Simulation summary

compound  symmetry  case  method  density of electronic states g(E) within roughly 0.4 eV on either side of the Fermi level [states/eV per atom]  spin polarisation near the Fermi level [%]  net spin magnetisation per cell [μB]  maximum local spin moment [μB]
W2MoCrN4  P-3m1  neutral W vacancy, cell size N_atoms = 32  r²SCAN  0.384  10.33  7.624  2.720